Computed values

## Sr3Pd4As4 (space group Pmmm), neutral missing strontium atom
r2SCAN results
total magnetic moment difference (cell with one vacancy minus perfect cell): 0.00 Bohr magnetons